r2SCAN with semicore states predicts that an In atom (bonded to 5 O at 2.04 to 2.23 Å) in amorphous In-Ga-Zn-O (In:Ga:Zn = 4:2:3) (sample 2, generated by quenching, no defect introduced) (remark: such values missed their lab check, which had only other elements; a learned potential made the glass) has a C_Q(¹¹⁵In) of 171 MHz.
LAK on r2SCAN geometries gives an In atom (bonded to 6 O; 3.18 Å from the defect) at interstitial H (charge -1; as a hydroxyl; nearest metals Ga at 2.6 Å, Zn at 2.6 Å, Zn at 2.8 Å, In at 2.9 Å and In at 3.1 Å) in non-crystalline InGaZnO4 (remark: such values missed their lab check, which had only other elements; a learned potential made the glass; metals trap two of the electrons, and in HSE06 such forms are almost never as stable as charge +1) a C_Q(¹¹⁵In) of 122 MHz.
LAK on r2SCAN geometries gives an In atom (bonded to 5 O at 2.08 to 2.26 Å) in amorphous In2O3 (defect-free, quenched sample 2) (remark: such values missed their lab check, which had only other elements; a learned potential made the glass) a C_Q(¹¹⁵In) of -117 MHz.
r2SCAN meta-GGA predicts that an In atom (neighbours O at 2.05, 2.12 and 2.16 Å; H at 1.71 and 2.39 Å; nearest metal Zn at 2.99 Å; 1.71 Å from the defect) at an O vacancy holding two H (charge 0; as two H on metals; the missing O was bonded to 3 In and 1 Ga; nearest metals Ga at 1.9 Å, In at 2.3 Å, In at 2.3 Å, In at 2.4 Å and In at 3.5 Å) in amorphous In-Ga-Zn-O (In:Ga:Zn = 5:1:3) (remark: such values missed their lab check, which had only other elements; a learned potential made the glass) has a C_Q(¹¹⁵In) of -441 MHz and an electric-field-gradient (EFG) asymmetry η of 0.65.
LAK on r2SCAN geometries predicts that an In atom (bonded to 6 O; 3.51 Å from the defect) at an O vacancy holding two H (charge 0; as two H on metals; the missing O was bonded to 1 In and 3 Zn; nearest metals Zn at 1.9 Å, Zn at 2.1 Å, In at 2.1 Å, Zn at 2.8 Å and Zn at 3.3 Å) in amorphous In-Ga-Zn oxide (In:Ga:Zn = 3:1:1) (remark: such values missed their lab check, which had only other elements; a learned potential made the glass) has a C_Q(¹¹⁵In) of 208 MHz.
r2SCAN meta-GGA predicts that an In atom (bonded to 5 O; 2.65 Å from the defect) at an O vacancy (charge +2; the missing O was bonded to 3 In and 1 Zn; nearest metals Zn at 1.9 Å, In at 1.9 Å, In at 2.6 Å, In at 2.9 Å and In at 3.0 Å) in amorphous In-Ga-Zn-O (In:Ga:Zn = 3:1:2) (remark: such values missed their lab check, which had only other elements; a learned potential made the glass) has a C_Q(¹¹⁵In) of 373 MHz and an electric-field-gradient (EFG) asymmetry η of 0.64.
HSE06 on r2SCAN geometries predicts that an In atom (bonded to 6 O at 2.14 to 2.27 Å) in amorphous In-Ga-Zn-O (In:Ga:Zn = 2:1:2) (sample 4, generated by quenching, no defect introduced) (remark: such values missed their lab check, which had only other elements; a learned potential made the glass) has a C_Q(¹¹⁵In) of 120 MHz.
HSE06 on r2SCAN geometries gives an In atom (neighbours O at 2.11, 2.21, 2.22, 2.34 and 2.46 Å; H at 1.84 Å; nearest metal In at 3.36 Å; 1.84 Å from the defect) at an O vacancy holding two H (charge 0; as two H on metals; the missing O was bonded to 3 In; nearest metals In at 1.7 Å, In at 2.3 Å, In at 2.3 Å, In at 3.1 Å and In at 3.6 Å) in amorphous In-Ga-Zn-O (In:Ga:Zn = 10:1:1) (remark: such values missed their lab check, which had only other elements; a learned potential made the glass; the sign means little, as η is near 1) a C_Q(¹¹⁵In) of -268 MHz and an electric-field-gradient (EFG) asymmetry η of 0.91.
HSE06 on r2SCAN geometries gives an In atom (bonded to 5 O; 3.36 Å from the defect) at interstitial H (charge +1; as a hydroxyl; nearest metals Zn at 2.3 Å, In at 2.6 Å, In at 2.7 Å, In at 2.9 Å and In at 2.9 Å) in amorphous In-Ga-Zn oxide (In:Ga:Zn = 2:1:1) (remark: such values missed their lab check, which had only other elements; a learned potential made the glass; the sign means little, as η is near 1) a C_Q(¹¹⁵In) of -159 MHz.